1. YTiPtPd [F-43m], on the lattice of YScPtPd: HSE density of states within about 0.2 eV of the Fermi level 0.771 states/eV per atom, mean Fermi velocity 4.103 10⁵ m/s
2. Pt3Cu [I4/mmm]: r²SCAN density of states within about 0.2 eV of the Fermi level 1.199 states/eV per atom, mean Fermi velocity 2.701 10⁵ m/s
3. C₄HfMoSi₂ [P3m1, #156]: HSE03 (remark: doubtful: the average over energy may be far from the value at the Fermi level itself, and can even change the other way) density of states within about 0.2 eV of the Fermi level 0.289 states/eV per atom
4. IrRu₃ [Pmmm, #47]: AM05 density of states within about 0.2 eV of the Fermi level 0.924 states/eV per atom, mean Fermi velocity 5.845 10⁵ m/s
5. Ag3Pd [I4/mmm], on the lattice of Ag3Cu: GGA-PBEsol density of states within about 0.2 eV of the Fermi level 0.288 states/eV per atom, mean Fermi velocity 10.44 10⁵ m/s
6. AgCu₃MgSc [R3m, #160]: r2SCAN+SOC density of states within about 0.2 eV of the Fermi level 0.509 states/eV per atom
7. C₃VZr₂ [Immm, #71]: r²SCAN density of states within about 0.2 eV of the Fermi level 0.354 states/eV per atom, Drude plasma energy (mean over directions) 4.369 eV, resistivity times mean free path, ρλ (mean over directions) 12.90 10⁻¹⁶ Ω m²
8. CuMg₂Zr [P4/mmm, #123]: r²SCAN density of states within about 0.2 eV of the Fermi level 0.714 states/eV per atom, mean Fermi velocity 4.943 10⁵ m/s, Drude plasma energy (mean over directions) 5.530 eV, Drude plasma energy (in the basal plane) 6.021 eV, Drude plasma energy (along c) 4.387 eV, resistivity times mean free path, ρλ (mean over directions) 9.380 10⁻¹⁶ Ω m²
9. Hf₃P₄ [R3̄m, #166]: PBEsol+SOC (remark: doubtful) density of states within about 0.2 eV of the Fermi level 0.458 states/eV per atom
10. AuMg₂Rh [Fm3̄m, #225]: r²SCAN density of states within about 0.2 eV of the Fermi level 0.465 states/eV per atom, mean Fermi velocity 6.309 10⁵ m/s, Drude plasma energy (mean over directions) 6.769 eV, resistivity times mean free path, ρλ (mean over directions) 8.342 10⁻¹⁶ Ω m²
11. AsNbSb₃Ta₃ [Cm, #8]: DFT-LDA density of states within about 0.2 eV of the Fermi level 0.252 states/eV per atom
12. HfMgPt₂ [Fm3̄m, #225]: r²SCAN density of states within about 0.2 eV of the Fermi level 0.435 states/eV per atom, mean Fermi velocity 8.530 10⁵ m/s, shear modulus (Hill average) 44.26 GPa, Young's modulus (Hill average) 122.3 GPa, elastic constant C11 201.3 GPa, elastic constant C12 158.4 GPa
13. AgAlSr₂ [Amm2, #38]: r2SCAN+D3(BJ) density of states within about 0.2 eV of the Fermi level 0.792 states/eV per atom, mean Fermi velocity 4.140 10⁵ m/s
14. CuNiRu₂ [Pmm2, #25]: rSCAN density of states within about 0.2 eV of the Fermi level 0.894 states/eV per atom, mean Fermi velocity 3.577 10⁵ m/s
15. RuNiAgAl2 [I4mm], +2.25% biaxial strain in the (001) plane, other dimensions held: r2SCAN+rVV10 (remark: doubtful: the average over energy may be far from the value at the Fermi level itself, and can even change the other way) density of states within about 0.2 eV of the Fermi level 0.390 states/eV per atom
16. N₂SeTeZr₄ [P6̄m2, #187]: HISS density of states within about 0.2 eV of the Fermi level 0.311 states/eV per atom